Mo3Si (Pm-3n, cubic), Ni solute, chemical-potential range limited by precipitation of the pure elements or by vacancies forming spontaneously, without other compounds as competing phases / RPBE on r²SCAN geometries (remark: not checked against measurements) / equilibrium Ea for interstitial diffusion from the ground-state site, Mo-rich 5.09 eV / equilibrium Ea for interstitial diffusion from the ground-state site, Si-rich 4.20 eV
hydroxylated hexagonal (wurtzite) ZnO(10-10) with terminal OH at 3.0, bridging OH at 3.0 and H2O at 3.0 per nm², C atom (in C5H5Mg; bonded to H, 2 C and Mg; one of 5 alike) of the adsorbed product of the step O-H* + MgCp2 → O-Mg(C5H5)* + CpH, θ = 0.75 nm⁻² / PBEsol ΔSCF on r²SCAN+rVV10 geometries (remark: not checked against measurements; the product may have lower forms) / shift in carbon 1s binding energy from that of carbon bonded to H, 2 C and Mg in gaseous bis(cyclopentadienyl)magnesium -1.77 eV
β-Ga2O3 (space group C2/m) doped with 3.2×10²¹ cm⁻³ I (5.56% substitution on the O sublattice), neutral dopant array, 3 Ga nearest neighbours (1 tetrahedral), unrelaxed cell (undoped r2SCAN lattice), SOC off / r²SCAN (remark: not checked against measurements; the valence band edge is ill-defined) / energy of the lowest VBM-derived level in the doped crystal relative to the undoped VBM -0.269 eV / Bloch spectral weight of the lowest level of the split VBM 47 % / change in energy with doping of the next-to-lowest level arising from valence band edge splitting 1.016 eV / weight of the second-lowest split VBM level in the spectral function 27 %
HNMe2 adsorbed on hydroxylated MgO(111), with 13.1 bridging OH per nm², undissociated, 1.09 molecules/nm² / r²SCAN+rVV10 / net QTAIM charge of the adsorbate -0.02 e / change in vacuum level on adsorption 0.40 eV
Ir(hfac)(CO)2 adsorbed on Ir(211) precovered with 5.5 O per nm², 1.82 nm² cell, hfac: hexafluoroacetylacetonate / RPBE//rev-vdW-DF2 (remark: the same calculation in rev-vdW-DF2 missed its lab check on clean surfaces; the layer rearranges into a higher form than its reference, and a lower one may exist; the search may have missed a lower arrangement of the layer) / E_ads (negative if bound) 1.43 eV
gaseous RhCl, name: rhodium monochloride / binary-encounter-Bethe (BEB) theory on G0W0 levels//ωB97X-D3(BJ) (remark: not checked against measurements) / maximum total electron-impact ionization cross section 10.6 Å² / incident electron energy at maximum ionization cross section 70 eV
amorphous In-Ga oxide (In:Ga = 1:1), In atom (with a share of the trapped electrons; neighbours O at 2.11, 2.20, 2.24 and 2.33 Å; nearest metal In at 2.66 Å; 3.5 Å from the defect) at interstitial H (charge -1; as a hydroxyl; nearest metals Ga at 2.3 Å, Ga at 2.6 Å, In at 2.6 Å, Ga at 2.6 Å and In at 2.7 Å) / HSE06 ΔSCF on r²SCAN geometries (remark: not checked against measurements; a learned potential made the glass; metals trap two of the electrons, and in HSE06 such forms are almost never as stable as charge +1; includes a lasting rearrangement of the glass; without the cell's charged background, about 0.2 eV higher per unit of positive charge) / In 3d core-level binding energy shift relative to the In average in the defect-free film -0.46 eV
monoclinic HfO2 of space group P21/c doped with Al at a 3.12% cation-site fraction and H at a 1.56% anion-site fraction, stress-free, Hf31AlO63H SQS supercell, one configuration / GGA-PBEsol (remark: not checked against measurements) / relative energy (polar Pca2_1 phase = 0) -54.8 meV per formula unit
gaseous W(CO)4(NCMe), name: (acetonitrile)tetracarbonyltungsten / PBE0-D3(BJ)//ωB97X-D3(BJ) (remark: not checked against measurements; the ion may have a lower form) / adiabatic electron affinity (EA_a) 1.60 eV
4H-SiC, gallium incorporated on the silicon sublattice complexed with beryllium incorporated on the silicon sublattice, lowest formation energy configuration for each q / HSE (remark: the pair may not be bound; not checked against measurements) / change in defect formation energy at -1.5% volumetric strain under hydrostatic deformation, charge state -2, Fermi level at the VBM 88 meV / change in defect formation energy at +1.5% volumetric strain under hydrostatic deformation, charge state -2, Fermi level at the VBM -94 meV / change in defect formation energy at -2% biaxial strain in the (001) plane for charge state -2, with the Fermi level at the VBM -54 meV / change in defect formation energy at +2% biaxial strain in the (001) plane for charge state -2, with the Fermi level at the VBM -399 meV / ΔE_form (-1% strain, uniaxial stress ∥ [100], q = -2, EF at VBM, most stable orientation) -163 meV / ΔE_form (+1% strain, uniaxial stress ∥ [100], q = -2, EF at VBM, most stable orientation) -137 meV
bare Si(111), with adatoms and rest atoms (2×2), Cl atom (in ClMoO2; bonded to Mo) of reacted MoO2Cl2 (split into ClMoO2 (on Si) and Cl (on Si)), θ = 0.65 nm⁻² / r²SCAN ΔSCF on r²SCAN+rVV10 geometries (remark: its lab check passed, but had no case like this; the real surface's full reconstruction is left out; other products may be lower) / Cl 2p3/2 binding energy (referenced to the vacuum level of the adsorbate-free surface, calibrated to one measured line) 203.46 eV
TiN (Fm-3m), free-standing 1.06 nm thick (100) film, 5 atomic layers, with 5.6 H atoms/nm² adsorbed in an ordered layer on the top face / RPBE on rescaled r²SCAN geometries (remark: this method missed its lab check on elements' work functions) / electron work function W, mean of the top and bottom sides 4.02 eV